RPA@r²SCAN gives zinc aluminate (ZnAl2O4) (P-42m, no. 111) (remark: doubtful: it includes the strain energy of another functional's geometry) a formation energy of -2.77 eV per atom. In the lab, ZnAl2O4 (gahnite, Fd-3m) shows a formation enthalpy of -493.6 kcal/mol (298 K).

rev-vdW-DF2 gives Cu2MoCl6 (R-3, no. 148) a formation energy of -0.82 eV per atom.

PET-OMat-S (machine-learned potential) predicts that SiSn (P63mc) has a formation energy of 0.15 eV per atom.

PBEsol+D3(BJ) gives Si3CS8 (C2) (remark: doubtful: it includes the strain energy of another functional's geometry) a formation energy of -0.37 eV per atom.